First-principles data

Q: What does HSE06 (VASP, on relaxed structures, arrangements: 3) give for Si hopping along Si¹⁺-O-Si⁴⁺ at a Si(111)/SiO2 interface, model A (across 17: Si-O-Si 139°)?
A: The formation energy relative to the atom in crystalline Si is 3.47 eV.